Calculated properties

Pb2SnS2Te [P-3m1], (11-20) surface, 4.3 Å film by DFT-PBEsol -> CBM depth below vacuum 3.40 eV